First-principles data

1. CsS₂SeTi(100) [P1̄], 10.8-Å-thick slab: DFT (PBEsol) CBM depth below vacuum 4.08 eV
2. FePtCu [Imm2], neutral Cu vacancy, 27-atom cell: r²SCAN+rVV10 mean density of states in a window of roughly ±0.4 eV centred on E_F 0.503 states/eV per atom, spin polarization P close to the Fermi level -44.82 %, net spin magnetization integrated over the cell 32.05 μB, largest single-site spin moment (m_max) 3.359 μB
3. strontium iron aluminum oxide (Sr₂FeAlO₆) [P4/mmm], neutral Vac_Al center, supercell size: 40 atoms: DFT (PBEsol) average outward displacement of the defect's nearest neighbors 0.105 Å, max. displacement of host atoms 0.166 Å
4. potassium lead oxide (K₂PbO₂) [P1̄], F_O center (site 1 of 4), on 1 of 16 sublattice sites: DFT (PBEsol) ΔE_sub -1.04 eV
5. barium lanthanum selenide (BaLa₂Se₃) [P3̄m1]: WC mean density of states in a window of roughly ±0.4 eV centred on E_F 0.456 states/eV per atom
6. C₄NZr₅(001) [Immm], 16.4-Å-thick slab: r²SCAN+D3(BJ)-ATM electron work function 3.11 eV
7. ZrSi2-type Ge₂Hf(110), 14.7-Å-thick slab: rVV10 electron work function 3.69 eV
8. D019 Al₃Ti: DFT (LDA) mean density of states in a window of roughly ±0.4 eV centred on E_F 0.579 states/eV per atom
9. scandium cobalt arsenide (Sc₅Co₂As) [Fmmm], neutral Vac_Co center, supercell size: 32 atoms: DFT (PBEsol) mean density of states in a window of roughly ±0.4 eV centred on E_F 0.977 states/eV per atom
10. thallium gallium fluoride (TlGaF₆) [R3̄], neutral Vac_Ga center, 32-site supercell, all Δμ = 0 relative to the elemental phases: DFT (LDA) (remark: doubtful: it includes the strain energy of another functional's geometry) E_f 13.81 eV
11. lanthanum iridium cobalt oxide (LaIrCoO₆) [P312], (112̄0) surface, 5.0-Å-thick slab: r²SCAN+rVV10 largest single-site spin moment (m_max) 2.752 μB
12. Ca4FeO5 [I4/m], (100) surface, 11.0 Å film: hybrid DFT (HSE06) ionisation energy 3.00 eV
13. BaHfAs2O8 [P-3], Ge substituting for As, 1 in 6: WC net spin magnetization integrated over the cell 1 μB, largest single-site spin moment (m_max) 0.521 μB
14. intermetallic BaMg₂AgZn [I4mm]: HISS calculated band-gap energy 0.00 eV
15. CGe₃Si₃Sn(112̄0) [R3m], 5.7-Å-thick slab: DFT (r2SCAN) average distance from each atom to its closest neighbor 2.231 Å, height difference between the highest and lowest nuclei in the film 4.744 Å, minimum nearest-neighbour distance 1.777 Å
16. Al2SiSe [I-42d]: MACE-MPA-0 (machine-learned potential) bulk modulus B_0 72 GPa